Simulation summary

PBEsol on HSE06 geometries predicts that a pair made of Fe at the Ga position and Be at the Ga position (Fe(Ga)–Be(Ga)) in wurtzite GaN [P6_3mc] (charge 0, spin 3, about C1 symmetry, nucleus: Ga with 4 N at 1.93 to 1.95 Å, 5.52 Å from the atom with the most spin) (remark: a state with opposed spins is lower; not HSE06's ground state; not a gapped ground state in this method) has a quadrupole coupling eQVzz/h of ⁶⁹Ga of 12.6 MHz and a net spin on the atom (in its Voronoi cell) of -0.002 electrons.